diamond cubic Si, C_i, q = +1, S = 1/2, n_def = 1 × 10²⁰ cm⁻³, no scattering by free electrons or holes by PBEsol (partly with r²SCAN force constants) + T-matrix and Boltzmann transport (remark: the same calculation in r2SCAN missed its lab check on dopants that give free carriers; leaves out scattering by the defect's spin or reorientation; from a small supercell, whose images affect the defect strongly) -> kL (T = 300 K, boundary scattering length 20 nm) 11.5 W/mK, kL (T = 300 K, boundary scattering length 100 nm) 20.6 W/mK, kL (T = 300 K, boundary scattering length 1000 nm) 30.5 W/mK
amorphous SiO2 with 4.1 Si-CH3 per nm², etch step (*O)2Si(CH3)2 + HF(g) + HF(g) → (*O)2SiF(CH3) + CH4(g) + HF(g) (HF replacing CH3, with a second HF as the proton's relay), at the Si that starts bonded to O at 1.64, O at 1.65, C at 1.84 and C at 1.85 Å, whose 1.85 Å bond breaks, 1.45 nm² cell by rev-vdW-DF2//r²SCAN+rVV10 (remark: not checked against measurements; one patch of a glass that a learned potential made; one site of one small amorphous model) -> coadsorption energy E_coads of both reactant molecules (negative = bound) -0.88 eV, ΔE_rxn (separated reactants → separated products, best site found) -2.22 eV
F_1 on clean TiN(100) by transition-state theory on RPBE with r²SCAN+rVV10's prefactor (remark: the same calculation in r2SCAN+rVV10 missed its lab check on barriers; the program warned about an electronic state) -> hop frequency per pathway in the easiest direction at 25 °C 0.0010 s⁻¹, hop frequency per pathway in the easiest direction at 100 °C 1.4 s⁻¹, hop frequency per pathway in the easiest direction at 250 °C 5100 s⁻¹, hop frequency per pathway in the easiest direction at 400 °C 490000 s⁻¹
wurtzite AlN, As_Al, q = -2, As displaced from the lattice site after relaxation by DFT-HSE06 (remark: from a small supercell, whose images affect the defect strongly) -> arsenic–nitrogen separation (2 closest N atoms neighbouring As or its initial position) 1.98 Å, As–N bond-stretching force constant k (2 closest N among the neighbours of As and of its original site) 9.1 eV/Å², arsenic–nitrogen separation (3rd closest N atom neighbouring As or its initial position) 2.52 Å, As–N bond-stretching force constant (3rd closest N atom among the neighbours of As and of its original site) 1.2 eV/Å², arsenic–nitrogen separation for the 4th closest N in the combined coordination environment of As and its unrelaxed site 2.83 Å, longitudinal spring constant between arsenic and its 4th nearest nitrogen atom among the neighbors of its relaxed and initial positions 2.5 eV/Å²
a regular Si-N bond near the interface of Si3N4 on the polar faces of GaN, 1.1 Å into the amorphous Si3N4 from interface 2, the N face, (000-1), of GaN against Si3N4, total charge 0, reaction: Si-N + H2O → Si-OH + H-N by DFT-r2SCAN (remark: one path at one site in one model; the bonds that change differ from those named; an end point may not be fully relaxed; may include a change elsewhere in the stack; more than one step, with one saddle converged; the path dips below its end; not checked against measurements) -> backward barrier 1.73 eV
atomic Co adsorbed on Co/Si-terminated CoSi(100) precovered with 15.4 Si per nm², 1.17 nm² cell by rev-vdW-DF2 (remark: the surface itself rearranges; the layer rearranges into a higher form than its reference, and a lower one may exist) -> nearest-neighbour Co_ads–Si_surf distance 2.24 Å, shortest Co(adsorbate)–Co(surface) bond length 2.67 Å
gaseous SiF(NMe2)2, name: bis(dimethylamido)fluorosilicon by binary-encounter-Bethe (BEB) theory on Hartree-Fock orbitals with an ωB97M-V threshold (remark: not checked against measurements) -> total electron impact ionisation cross-section at 8 eV 0.109 Å², total electron impact ionisation cross-section at 10 eV 0.409 Å², total electron impact ionisation cross-section at 12 eV 1.06 Å², total electron impact ionisation cross-section at 15 eV 2.26 Å², total electron impact ionisation cross-section at 20 eV 5.78 Å², total electron impact ionisation cross-section at 30 eV 11.7 Å²
low-density a-InGaZnO4 (ρ = 5.24 g/cm³), O atom (bonded to 1 In, 1 Ga and 1 Zn; to 2 In, 1 Ga and 1 Zn without the defect; 2.65 Å from the defect) at interstitial H (charge +1; as a hydroxyl; nearest metals Zn at 2.5 Å, Zn at 2.6 Å, Zn at 2.6 Å, In at 2.7 Å and In at 3.2 Å) by LAK on r²SCAN geometries (remark: such values missed their lab check; a learned potential made the glass; includes a lasting rearrangement of the glass) -> oxygen-17 quadrupolar coupling C_Q 4.53 MHz
t-ZrO2, Na_i by DFT-HSE06 (remark: a lower state may be missing; the host's gap may be too narrow; this method missed its lab check) -> (+/0) thermodynamic transition level above the valence band edge 5.51 eV, donor ionization energy (+/0) 0.22 eV
OH/NH-covered β-Si3N4(0001), with 6.0 OH nm⁻² and 6.0 NH nm⁻², H2 adsorbed on a full inhibitor layer of (dimethylamino)trimethylsilane (bound by SiMe3(NMe2) + H* → SiC3H9* + C2H7N; 2.0 per nm²), cell footprint 1.50 nm² by HSE06-D3(BJ)//r²SCAN+rVV10 (remark: r2SCAN+rVV10 missed its lab check on layers' densities and losses; the slab has a lower form) -> adsorption energy of the intact molecule, negative when bound -0.04 eV
bare (110) face of tungsten, reaction [S]* + HfCp(OMe)3 → OMe* + [S]Hf(C5H5)(OMe)2 (HfCp(OMe)3 = (cyclopentadienyl)trimethoxohafnium) at a full inhibitor layer of butanethiol (bound by BuSH → C4H9* + S* + ½ H2; 2.7 per nm²), cell footprint 1.48 nm² by r²SCAN+rVV10 (remark: not checked against measurements) -> reaction energy from the separated reactants to the separated products 4.41 eV
hydroxylated (-111) surface of monoclinic HfO2 with 2.3 terminal and 2.3 bridging OH groups per nm², C atom (bonded to 2 O and C) of intact adsorbed acetic acid, coverage = 0.76/nm2 by r²SCAN on r²SCAN+rVV10 geometries (remark: at best metastable, as a reacted form is lower) -> ground-state q_Bader(C) 1.63 e
Ru(0001) with one hcp-bound O atom per four top-layer Ru atoms (2×2 periodicity), Cl atom (bonded to Si, and to Ru of the surface) of intact adsorbed SiH3Cl, coverage = 0.99/nm2 by r²SCAN+rVV10 (remark: at best metastable, as a reacted form is lower) -> bond distance R(Cl–Si) 2.11 Å, Cl–Ru bond length to the surface 2.57 Å, vertical offset Δz from the highest non-H atom of the pre-adsorption surface 1.4 Å
aqueous half-reaction [Pt(OH)2(H2O)4]²⁺ + 2 H⁺ + 2 e⁻ ⇌ [Pt(H2O)4]²⁺ + 2 H2O by ωB97M-V/SMD//B3LYP-D4 with no outer waters (remark: this method missed its lab check; the method's mean absolute error on like measurements is 0.49 V) -> standard electrode potential relative to the standard hydrogen electrode (SHE) 1.27 V
C (Fd-3m), H on C's site, neutral, 1 unpaired electron, H relaxed off the site by r²SCAN + T-matrix and Boltzmann transport (remark: this method missed its lab check; leaves out scattering by the defect's spin or reorientation) -> defect concentration nd that lowers κL by 10% at 300 K 2.2e+18 cm⁻³, defect concentration nd that lowers κL by 50% at 300 K 2.9e+19 cm⁻³
pre-reaction complex of the gas-phase protolysis IrF6 + N2H4 → Ir(NH2NH)F5 + HF, S = 3/2 by ωB97X-D3(BJ) -> distance between the H and F atoms that become bonded in the reaction 1.58 Å, Mayer bond order for the hydrogen–fluorine bond established in the course of the reaction 0.13
V(NH2)2⁻ + O dissociation channel of electron attachment to an isolated VO(NH2)2 molecule by CCSD(T)//ωB97X-D3(BJ) (remark: not checked against measurements; some of this molecule's thresholds have a large triples correction; a ground state's spin is unsure) -> thermochemical onset at 0 K 6.69 eV
hafnon (HfSiO4), V_Si, charge -1, spin 1/2, about C1 symmetry, nucleus: O with 2 Hf at 1.95 to 1.96 Å, 2.49 Å from the atom with the most spin by DD-PBE0 on HSE06 geometries -> Fermi contact hyperfine coupling a_iso of ¹⁷O -18.9 MHz, axial component of the ¹⁷O hyperfine tensor, (A∥ − A_iso)/2 -5.65 MHz, ∫(ρ↑ − ρ↓) dV over the atom's Voronoi cell 0.031 electrons
wurtzite GaN (P63mc), Na on Ga's site, charge -1, spin 1/2, about Cs symmetry, nucleus: Ga with 4 N at 1.94 to 1.95 Å, 3.43 Å from the atom with the most spin by DFT-HSE06 (remark: the isotropic part lacks core polarization) -> smallest-magnitude principal value of the ⁶⁹Ga hyperfine tensor -8.66 MHz, gallium-69 hyperfine parameter along the principal axis of second-strongest coupling -9.95 MHz, principal value of A(⁶⁹Ga) with the greatest magnitude -10.3 MHz
rhombohedral Ni3Mg2Si (R-3m) by DFT-r2SCAN (remark: not checked against measurements) -> Fermi surface area (both spin channels included) 18.8 Å⁻², vF (Fermi-surface average) 4.68 ×10⁵ m/s, Fermi-level DOS per atom 0.388 states/(eV atom)
bcc Mo, Mg_Mo by DFT-PBEsol (remark: this method missed its lab check) -> formation energy relative to the unstrained crystal at -1.5% hydrostatic volume strain 14 meV, formation energy relative to the unstrained crystal at +1.5% hydrostatic volume strain -22 meV, strain-induced change in formation energy, (110) biaxial strain of -2% 13 meV, strain-induced change in formation energy, (110) biaxial strain of +2% -39 meV, ΔE^f (σ ∥ [100], ε = -1%) 2 meV, ΔE^f (σ ∥ [100], ε = +1%) -10 meV
amorphous Al2O3 surface with OH at an areal density of 7.2 nm⁻², C atom (bonded to 2 F, and to O and Al of the surface) of intact adsorbed CF2, coverage = 0.90/nm2 by PBEsol ΔSCF on r²SCAN+rVV10 geometries (remark: its lab check passed, but had no case like this; one small patch, and a learned potential made the glass; the surface is metastable, as it has a lower form; at best metastable, as a reacted form is lower; a bond of the surface opens) -> C 1s XPS binding energy referred to the vacuum level of the surface before adsorption and calibrated to a single measured peak 294.17 eV
W(CO)6 adsorbed on bare Ta(110), coverage 0.81 per nm², intact by rev-vdW-DF2 (remark: the same calculation in r2SCAN+rVV10 missed its lab check; at best metastable, as a reacted form is lower in r2SCAN+rVV10) -> E_ads (negative for stable adsorption) -7.38 eV
β-Ga2O3, As_O, O sublattice position coordinated by 4 Ga atoms, mean separation 2.01 Å, total spin magnetization 0 μB (charge state +3), 1 μB (charge state +2), metastable state of the +2 defect by DFT-HSE06 (remark: it has rearranged away from the named sites; one charge is never the lowest (negative U); from an extrapolated curve; such values missed their lab check) -> lattice relaxation energy in charge state +2, starting from the relaxed structure of charge state +3 1.65 eV, Huang-Rhys parameter for charge state +2, from the relaxed geometry of charge state +3 45
amorphous SiO2 with one OH group to six Si (modelled as Si36O75H6), one NH3 molecule by transition-state theory on r²SCAN on r²SCAN+rVV10 geometries (remark: not checked against measurements; the glass is a bond-switching model; uncertain by an order of magnitude or more; a real film may be far more permeable; in some cells what the saddle joins is unconfirmed, or the barrier is only a lower bound for its path, or a lower path may be missing, or one of the path's saddles is unconfirmed, so the barrier may be too low) -> 5-cell median of log₁₀ permeability at 200 °C in the dilute limit, with permeability in mol·m/(m²·s·Pa) -22.7, 5-cell median of log₁₀ permeability at 400 °C in the dilute limit, with permeability in mol·m/(m²·s·Pa) -20.6
reaction Al(CH3)3Cl* + Cu* → Al(CH3)2Cl* + Cu(CH3)* on Cu(111) by harmonic transition-state theory on RPBE//rev-vdW-DF2 (remark: the saddle is only one stage's, and another may be higher; a lower minimum than the products' lies just after the saddle; DFT didn't follow the whole path) -> log10(k_rev/s⁻¹) at 300 °C, per site at unit coverages 7.8
amorphous multicomponent oxide with In, Ga and Zn cations in a mole ratio of 10:1:1, In atom (bonded to 5 O at 2.08 to 2.43 Å), undefected host, quenched structure no. 3 by r²SCAN with semicore states (remark: such values missed their lab check, which had only other elements; a learned potential made the glass) -> QCC C_Q for In-115 -256 MHz
amorphous multicomponent oxide with In, Ga and Zn cations in a mole ratio of 3:1:2, In atom (bonded to 6 O at 2.14 to 2.32 Å), undefected host, quenched structure no. 6 by DFT-r2SCAN (remark: such values missed their lab check, which had only other elements; a learned potential made the glass) -> QCC C_Q for In-115 -129 MHz, ηQ 0.28
the reaction Rh(acac)(cod)* → Rh(CH3C(O)CHC(CH2)O)(cod)* + H* on Rh(111) precovered with 2.5 CH3 per nm², 1.57 nm² cell, acac: acetylacetonate, cod: 1,5-cyclooctadiene by harmonic transition-state theory on RPBE//rev-vdW-DF2 (remark: the layer rearranges into a higher form than its reference, and a lower one may exist; the search may have missed a lower arrangement of the layer; may be too fast, as any rise to the separated fragments isn't counted; the reactant is unbound in this method, so this means little) -> log10(kf/s⁻¹) at 200 °C 7.8, log10(kf/s⁻¹) at 300 °C 8.7, log10(kf/s⁻¹) at 400 °C 9.3
amorphous In-Ga-Zn oxide (In:Ga:Zn = 1:2:1), Zn atom (bonded to 4 O; to 5 O without the defect; 2.47 Å from the defect) at an O vacancy (charge 0; the missing O was bonded to 1 In, 2 Ga and 1 Zn; nearest metals Ga at 1.6 Å, In at 1.7 Å, Ga at 2.1 Å, Zn at 2.5 Å and Zn at 3.6 Å) by HSE06 on r²SCAN geometries (remark: such values missed their lab check; a learned potential made the glass) -> ⁶⁷Zn quadrupole coupling C_Q (eQV_zz/h) 25.4 MHz
bare CoSi2(111), ending in a Si-Co-Si trilayer, C atom (bonded to H and 2 C; one of 2 alike) of intact adsorbed thiophene, coverage 0.91 per nm² by RPBE ΔSCF on r²SCAN+rVV10 geometries (remark: not checked against measurements) -> core-level C 1s binding-energy shift (relative to C bonded to H and 2 C in gaseous thiophene, after adding the adsorbate-free surface's work function) -1.07 eV
Al (Fm-3m), cleavage through a sheet of Pd on Al sites in the (111) plane, 3.63 Pd per nm² or 1 per 4 primitive cells of the plane, neutral cell, cut between atomic planes 2.30 Å apart by DFT-r2SCAN -> rigid separation energy in the large-separation limit 1.905 J/m^2